Computed values

Q: What does a mean-field microkinetic model on optB88-vdW//rev-vdW-DF2 (worse than guessing on published processes) give for thermal ALD of ZrAl3 on Al-terminated D023-ZrAl3(110) from Zr(N(CH3)2)3Cp, then Al(N(CH3)2)3, then H2 (doses: 10 Pa for 2 s then 100 Pa for 10 s then 100 Pa for 10 s, with 5 s purges) (remark: this model missed its lab check; the model has no sink for the precursor's carbon, so any that stays limits growth; saturation is unsure, as dense layers rebuild the surface; no growth of ZrAl3, with solid ZrC favoured; that may be false, as this functional puts deposition too far uphill)?
A: The net growth per cycle (GPC) of Al at 100 °C is 0.00 atoms/nm² and the net growth per cycle (GPC) of Zr at 100 °C is 0.00 atoms/nm².